r2SCAN+U+rVV10 gives CrXeF6 in P21/c a shortest Cr–F distance of 1.72 Å and a shortest Xe–F distance of 1.94 Å.
DFT-r2SCAN gives La3Ni4Ge4 in Immm a shortest Ni–Ge distance of 2.37 Å and a shortest La–Ni distance of 3.13 Å.
DFT-r2SCAN gives MnCo2Ni5 in Fmm2 a shortest Co–Ni distance of 2.44 Å, a closest Ni–Ni contact distance of 2.45 Å and a shortest Mn–Ni distance of 2.48 Å.
r2SCAN+rVV10 gives Sr2AgP in Cmcm a shortest Sr–P distance of 2.95 Å and a closest Ag–Ag contact distance of 3.23 Å.